{"formula": "GdPd2Si2", "sg": "I4/mmm", "case": "-3% uniaxial strain along [001]", "xc": "GGA-PBEsol", "magnetic moment [μB/atom]": 1.41}
{"formula": "Ni3Sn-type InNi3", "xc": "BEEF-vdW", "magnetic moment [μB/atom]": 0.12}